DFT results

W on Mo's site beside O on S's site in free-standing monolayer 2H-MoS2 / r2SCAN+rVV10 (remark: not checked against measurements) / binding energy (> 0 is attractive) for neutral pair from neutral constituents 0.06 eV
W at the Σ5 (210)[001] symmetric tilt grain boundary in fcc Rh, one solute atom per 0.81 nm² / RPBE (remark: only its sign in r2SCAN was checked against measurements) / change in ideal work of separation per segregant atom, Rice-Wang thermodynamic model, segregant at its most favourable site on either fracture surface (negative if embrittling) -0.20 eV
bare monoclinic HfO2(-111), C atom (in C2H6N; bonded to 3 H and N; one of 2 alike) of the adsorbed product of the step Hf(NMe2)4 → Hf(NMe2)3* + NMe2*, coverage 0.76 per nm² / r2SCAN ΔSCF on r2SCAN+rVV10 geometries (remark: not checked against measurements; the product may have lower forms) / core-level shift (CLS) of C 1s referenced to the C atom with 3 H and one N as nearest neighbors in an isolated Hf(NMe2)4 molecule -1.10 eV / initial-state C 1s CLS vs C bonded to 3 H and N in Hf(NMe2)4(g) -0.02 eV / final-state contribution to the C 1s binding energy shift relative to C bonded to 3 H and N in gas-phase Hf(NMe2)4 -1.08 eV
gas-phase dissociative electron attachment e⁻ + SiHMe(OEt)2 → SiH(OEt)2 + CH3⁻ / ωB97M-V//ωB97X-D3(BJ) (remark: not checked against measurements) / thermodynamic threshold energy at 0 K 4.07 eV
gas-phase reaction Sc(Me-amd)3 → Sc(CH3NC(CH2)NCH3)(Me-amd) + HMe-amd, HMe-amd: N,N'-dimethylacetamidine, Me-amd: N,N'-dimethylacetamidinate / RPBE//PBE0-D3(BJ) (remark: the same calculation in ωB97M-V missed its lab check on main-group barriers; the saddle lies below the separated products) / activation enthalpy at 298 K (one step) 174.9 kJ/mol
W on Ga's site with added H near the interface of amorphous SiO2 on amorphous InGaZnO4 (model 2), 2.5 Å into the amorphous InGaZnO4 from interface 1 / HISS (remark: one site in one model; one charge is only metastable; the glass itself may hold the carrier; the passivant doesn't stay bonded at the defect; includes a wider rearrangement of the stack; its depth differs with its charge; the same calculation in HSE06 missed its lab check) / (+1/0) charge transition level above the VBM of amorphous InGaZnO4 4.06 eV
otherwise clean Si(001)-2×1, with one P atom in the nearest like top site that isn't bonded to the site, reaction H* + H* → H2(g) (recombinative desorption) at neighbouring atoms of two dimers in one row (Si-H and Si-H), 2.36 nm² cell / r2SCAN+rVV10 (remark: a bare dimer is flat rather than buckled in some state) / TS distance between the two H atoms that become bonded 0.82 Å / TS bond length of the shorter of the two Si–H bonds that are cleaved 2.19 Å / TS bond length of the longer of the two Si–H bonds that are cleaved 2.19 Å / minimum possible magnitude of the imaginary frequency at the saddle point 338 1/cm
vapor-phase elimination of atomic Br from SiH2FBr to give SiH2F / PBE0-D3(BJ)//ωB97X-D3(BJ) (remark: not checked against measurements) / bond dissociation energy at 0 K 4.06 eV
polar o-ZrO2 co-doped on the cation sublattice with Sc (6.25%) and Nb (6.25%), stress-free, one quasi-random Zr28Sc2Nb2O64 cell, uniform polarization reversal through the tetragonal structure / GGA-PBEsol (remark: the same calculation in r2SCAN+rVV10 missed its lab check; real films switch at far lower fields) / intrinsic coercive field from the maximum slope of the switching path, forward 10.0 MV/cm / ideal coercive field from the steepest point of the switching energy profile, backward 10.8 MV/cm
aqueous reaction of the F⁻ ion with SiF3-OB(OH)2 (a cluster representing borosilicate glass) that breaks the Si-O bond, 3 further explicit waters, etchant at 1 mol/L, associative path / LC-ωPBE-D3(BJ)/SMD//B3LYP-D4 (remark: this method missed its lab check; no saddle was found, so a constrained structure stands in for it) / Gibbs free energy of the first transition state (Si-F bond formation) relative to the separated reactants at 25 °C 26.1 kJ/mol
orthorhombic Si2N2O (Cmc21), V_O–V_Si center, charge 0, spin 1, about C1 symmetry, nucleus: O with 2 Si at 1.61 to 1.64 Å, 5.21 Å from the atom with the most spin / HSE (remark: the ground state is unsure) / PAW-sphere p spin population of the atom 0.009 electrons
exchange reaction MoCl5(g) + Zn(C2H5)2(g) → Mo(C2H5)Cl4(g) + Zn(C2H5)Cl(g) / r2SCAN-D4//ωB97X-D3(BJ) (remark: not checked against measurements) / ΔH_rxn at 298 K -90.9 kJ/mol
amorphous In-Ga-Zn oxide (In:Ga:Zn = 4:2:3), Ga atom (bonded to 4 O; 3.26 Å from the defect) at an O vacancy (charge +2; the missing O was bonded to 2 In, 1 Ga and 1 Zn; nearest metals Zn at 2.0 Å, In at 2.2 Å, Ga at 2.3 Å, In at 2.6 Å and Zn at 3.1 Å) / r²SCAN (remark: not checked against measurements; a learned potential made the glass; without the cell's charged background, about 0.2 eV higher per unit of positive charge; with the core hole its sign may differ) / initial-state gallium 1s core-electron binding energy minus its mean value in the film without defects 0.04 eV / initial-state chemical shift of the Ga 1s XPS binding energy from the same atom's defect-free value -0.31 eV
hexagonal AlN (P63mc), knocked-on aluminum atom, wurtzite structure, bonded to 4 N, 192-atom cell at 0 K, kicked about 3° off [11-20], 33° from pointing at a bonded neighbour, on a line that passes 0.2 Å from the Al atom 3.1 Å ahead, one trajectory after a recoil of 61.6 eV / r2SCAN molecular dynamics / elapsed time t at peak PE 65.4 fs / PKA displacement at the potential energy maximum 2.35 Å / shortest Al-Al interatomic distance in the supercell during the trajectory 1.39 Å / Al–N distance of closest approach in the simulation cell 1.27 Å / shortest N-N interatomic distance in the supercell during the trajectory 1.37 Å
the aqueous cleavage of the Si-F bond of Si(OSiH3)3-F (a cluster model of fluorinated SiO2) by water (helped by HF), 3 further explicit waters, etchant at 1 mol/L, associative path / ωB97M-V/SMD//B3LYP-D4 (remark: this method missed its lab check; the change with temperature is unreliable) / Δ‡G at 80 °C (greatest increase from the reactants or any preceding local minimum) 94.1 kJ/mol / log10(k_Eyring/s⁻¹) per bond at 80 °C with 1 mol/L etchant -1.1
a-In–Ga–Zn–O with cation ratio In:Ga:Zn = 1:1:4, H atom (neighbours Ga at 1.56 Å (which has 3 O); nearest O at 2.71 and 2.82 Å) at an O vacancy holding one H (charge -1; as H on metal; the missing O was bonded to 1 Ga and 3 Zn; nearest metals Ga at 1.7 Å, Zn at 2.0 Å, Zn at 2.5 Å, Zn at 2.6 Å and Zn at 3.3 Å) / HSE06 on r2SCAN geometries (remark: such values missed their lab check, which had only other elements; a learned potential made the glass; it may ionize in a larger cell; metals trap two of the electrons, and in HSE06 such forms are almost never as stable as charge +1; includes a lasting rearrangement of the glass) / ²H NMR quadrupolar coupling parameter C_Q 0.077 MHz / quadrupole asymmetry parameter η 0.10
hfac* → CF3C(O)CC(CF3)O* + H* on the Cu(111) surface, hfac: hexafluoroacetylacetonate / rev-vdW-DF2 (remark: not checked against measurements) / Δ_rE for separately adsorbed species 0.37 eV
TiN(111), with a full layer of O in the places of the next N, and H on one O in three, C atom (in C4HF5, which has no bond to the surface; bonded to 2 F and C; one of 2 alike) of reacted hexafluorobutadiene (split into C4HF5 (with H from the slab, with no bond to the surface) and HF (with H from the slab, with no bond to the surface)), coverage 1.08 per nm² / r2SCAN on r2SCAN+rVV10 geometries (remark: an idealized termination; other products may be lower; a charge-transfer final state, so the main line may lie higher) / Q_Bader of C (final state, incl. core-hole charge) 0.23 e / Bader electrons gained by the adsorbate upon core-hole creation (overestimates the charge transfer) 0.59
monoclinic CuAl (C2/m), Al_Cu center, site of multiplicity 4 and symmetry m, lowest such form found, cell with β = 125° / r2SCAN + dilute-defect thermodynamics (remark: not checked against measurements) / effective formation energy at 300 °C in the stoichiometric crystal 0.57 eV / apparent activation energy of defect formation at 300 °C for a 0.2 at.% Al excess 0.05 eV / apparent activation energy of defect formation at 300 °C for a 0.2 at.% Cu excess 1.00 eV
unsaturated bond on a Ge atom bonded to three other Ge atoms, close to the interface of Al2O3 on Ge(001), 0.7 Å into the Ge from interface 1, the upper (001) face of Ge against Al2O3, total charge 0, reaction: among the atoms of Ge• + HF, a step that breaks Ge-Ge and O-H and forms Ge-H and Ge-O / r²SCAN (remark: one path at one site in one model; the end is hardly a minimum; not checked against measurements) / ΔE = E_final − E_initial 1.68 eV
gas-phase reaction SiMe3(NHEt) → SiHMe3 + HN=CHMe / PBE0-D3(BJ) / absolute value of the TS imaginary frequency 639 1/cm / breaking C-H bond length in the transition state 1.442 Å / breaking Si-N bond length in the transition state 2.207 Å / r‡(Si···H), forming 1.627 Å
clean W(110) vs. amorphous SiO2 with 4.1 OH/nm², initial uptake of tetraisopropoxohafnium after the inhibitor acetylacetone (enol) (100 Pa; a full layer wherever it stays), precursor at 10 Pa / transition-state theory on r2SCAN+rVV10 (no better than guessing on published processes) (remark: this method missed its lab check on sticking probabilities; first steps on ideal surfaces, not a film's selectivity; one patch of a glass that a learned potential made; the slab has a lower form; this approach missed its lab check on selectivity; uptake on W(110) may be too high) / log10 of the W(110)/SiO2 uptake rate ratio at 150 °C -24.1 / log10 of the W(110)/SiO2 uptake rate ratio at 250 °C -21.4 / log10 of the W(110)/SiO2 uptake rate ratio at 350 °C -19.6
WSi2 (I4/mmm), stacking fault on (110), with a shift of 1/4[1-11], under 3% compressive strain along the plane's normal, counting the work against that constant stress / LDA on r2SCAN geometries (remark: the same calculation in r2SCAN missed its lab check) / fault energy per unit area 362 mJ/m²
low-density amorphous structure of InGaZnO4 at 5.24 grams per cubic centimetre, O atom (bonded to 2 In and 1 Ga at 1.83 to 2.13 Å), defect-free, quenched sample 4 / LAK on r2SCAN geometries (remark: such values missed their lab check; a learned potential made the glass) / ¹⁷O quadrupole coupling C_Q (eQV_zz/h) 4.63 MHz
O on N's site in a stack of amorphous HfO2 and amorphous SiO2 between TiN(001) electrodes with 1.7 more O per nm², 4.2 Å inside the electrode from interface 1 (with the amorphous HfO2), at a site bonded to 6 Ti, 8.6×10¹³ per cm² / GGA-PBEsol (remark: one site in one model; only its sign was checked against measurements) / electron barrier shift (positive for an increase in effective work function) 0.00 eV
hexagonal TaSi2 (P6222), Ag diffusion by exchange with a vacancy, on Ta's site, paired with a vacancy of Ta / optB86b-vdW on r2SCAN geometries (remark: not checked against measurements) / solute–vacancy binding enthalpy at 0 K (positive when the pair is bound) 0.18 eV
reaction RuF* → Ru* + F* on Ru(0001) precovered with 9.8 NH per nm², 1.02 nm² cell / RPBE//rev-vdW-DF2 (remark: the layer rearranges into a higher form than its reference, and a lower one may exist; the barrier may be too high, as the path starts above the reactants' lowest state) / reverse barrier referenced to the products adsorbed separately 0.77 eV
initially bare Al(110), after adsorbing 2.2 F per nm², 0.90 nm² cell / r2SCAN+rVV10 / initial mean Bader charge of surface Al later bonded to 1 added F -0.07 e / post-modification mean Bader charge of surface Al bound to 1 added F 0.98 e / initial mean bond distance to back-bonded Al neighbors, intact bonds, for surface Al that takes up 1 added F 2.789 Å / mean interatomic distance along intact Al–Al back bonds in the modified surface, for surface Al binding 1 added F 2.856 Å
CH3C(CH3)NH* dissociation to CH3C(CH3)N* + H* at the (110) surface of molybdenum / RPBE//rev-vdW-DF2 (remark: not checked against measurements) / Δ_rE for separately adsorbed species -1.10 eV
the gas-phase ligand exchange B(CH3)3 + SiH2Cl2 → BCl(CH3)2 + SiH2ClCH3 / ωB97X-D3(BJ) / entropy of the singlet transition state relative to the separated reactants at 298 K and 1 bar -193.9 J/(mol K) / zero-point vibrational energy contribution to the enthalpy of activation from separated reactants along the singlet path 12.9 kJ/mol
cubic NiSi2 (Fm-3m), suspended (111)-oriented film, 0.93 nm in thickness,, 9 atomic layers, both faces Si-terminated and cut 0.78 Å above the next Ni layer, 300 K, current along [1-21] / r²SCAN (remark: not checked against measurements) / ballistic conductance divided by width (G_b/W) 6.02 G₀/nm / ballistic Landauer conductance per cross-sectional area G/A 0.500 ×10¹⁵ S/m² / ballistic conductance per area normalized to the bulk value 0.874 / conductivity ratio σ/σ_bulk assuming equal, constant relaxation times 0.969
amorphous In-Ga-Zn oxide (In:Ga:Zn = 10:1:1), O atom (bonded to 3 In; 3.06 Å from the defect) at an O vacancy holding one H (charge +1; as H on metal; the missing O was bonded to 2 In, 1 Ga and 1 Zn; nearest metals In at 2.1 Å, Zn at 2.2 Å, In at 2.2 Å, Ga at 2.4 Å and In at 3.6 Å) / LAK on r2SCAN geometries (remark: such values missed their lab check; a learned potential made the glass) / ¹⁷O quadrupole coupling C_Q (eQV_zz/h) 3.77 MHz